Calculated properties

| Formula | System | Method | Remark | Thermochemical reaction threshold ΔE(0 K) [eV] |
|---|---|---|---|---|
| electron-induced dipolar dissociation of gaseous PtO(OH)$_{2}$ into O⁻ and Pt(OH)$_{2}$⁺ | - | PBE0-D3(BJ)//ωB97X-D3(BJ) | not checked against measurements; a ground state's spin is unsure | 11.18 |
| appearance of H⁺ from gaseous IrH(CO)$_{3}$ under electron impact (co-products: Ir(CO)$_{3}$ + 2 e⁻) | - | r2SCAN-D4//ωB97X-D3(BJ) | not checked against measurements | 16.85 |
| gas-phase dissociative electron attachment e⁻ + NbMe3 → NbMe2 + CH3⁻ | - | CCSD(T)//ωB97X-D3(BJ) | not checked against measurements | 2.75 |
| Sn(OH)⁻ + F dissociation channel of electron attachment to an isolated SnF(OH) molecule | - | CCSD(T)//ωB97X-D3(BJ) | not checked against measurements | 4.48 |
| gas-phase dissociative ionization e⁻ + BCl3(py) → BCl2(py)⁺ + Cl + 2 e⁻ | py: pyridine | PBE0-D3(BJ)//ωB97X-D3(BJ) | not checked against measurements | 9.72 |
| gas-phase dissociative electron attachment e⁻ + MoCl3(NCMe)2 → MoCl3(NCMe)⁻ + MeCN | NCMe: acetonitrile | B2GP-PLYP-D3(BJ)//ωB97X-D3(BJ) | not checked against measurements | -1.07 |
| the gas-phase dissociative ionization e⁻ + TeCl(NHMe) → TeCl + NHMe⁺ (rearranged) + 2 e⁻ | - | B2GP-PLYP-D3(BJ)//ωB97X-D3(BJ) | not checked against measurements | 8.14 |
| gas-phase dissociative ionization e⁻ + Nb(O)Me3 → Nb(O)Me2 + CH3⁺ + 2 e⁻ | - | PBE0-D3(BJ)//ωB97X-D3(BJ) | not checked against measurements | 13.03 |
| gas-phase dissociative ionization e⁻ + Co(C2Me2)(CO)(NO) → Co(C2Me2)(CO) + NO⁺ + 2 e⁻ | C2Me2: 2-butyne | PBE0-D3(BJ)//ωB97X-D3(BJ) | not checked against measurements | 11.68 |
| gas-phase dissociative ionization e⁻ + AsH2(NHtBu) → AsH2 + NHtBu⁺ (rearranged) + 2 e⁻ | - | CCSD(T)//ωB97X-D3(BJ) | not checked against measurements | 7.56 |
| the gas-phase ion-pair formation e⁻ + GeOCl → GeCl⁺ + O⁻ + e⁻ | - | CCSD(T)//ωB97X-D3(BJ) | not checked against measurements | 10.05 |
| the gas-phase ion-pair formation e⁻ + AlMe2(CF3) → AlMe2⁺ + CF3⁻ + e⁻ | - | r2SCAN-D4//ωB97X-D3(BJ) | not checked against measurements | 8.02 |
| the gas-phase dissociative ionization e⁻ + Sc(OH) → Sc + OH⁺ + 2 e⁻ | - | CCSD(T)//ωB97X-D3(BJ) | not checked against measurements | 18.04 |
| gas-phase electron–TaF$_{5}$(AsH$_{3}$) collision process yielding the TaF$_{4}$(AsH$_{3}$)⁺ fragment ion, a neutral F atom and 2 free electrons | - | r2SCAN-D4//ωB97X-D3(BJ) | not checked against measurements | 12.81 |
| gas-phase dissociative electron attachment e⁻ + TiCl2(OEt) → TiCl2 + OEt⁻ | - | PBE0-D3(BJ)//ωB97X-D3(BJ) | not checked against measurements | 2.93 |
| the gas-phase dissociative electron attachment e⁻ + SeO2F2 → SeOF2 + O⁻ | - | B2GP-PLYP-D3(BJ)//ωB97X-D3(BJ) | not checked against measurements | 0.67 |